{"compound": "ThOS", "space_group": "P4/nmm", "method": "the Wannier-Mott model (on r2SCAN's masses and permittivity)", "remark": "by the Wannier-Mott model", "calculated excitonic binding energy entering the optical bandgap [eV]": 0.07}
{"compound": "Y₃Cu₃Sb₄", "space_group": "I4̄3d, #220", "method": "the Wannier-Mott model (on r2SCAN's masses and permittivity)", "calculated excitonic binding energy entering the optical bandgap [eV]": 0.01}
{"compound": "ZrTiN₂Cl₂", "space_group": "P2₁/m, #11", "method": "the Wannier-Mott model (on r2SCAN's masses and permittivity)", "remark": "by the Wannier-Mott model", "calculated excitonic binding energy entering the optical bandgap [eV]": 0.15}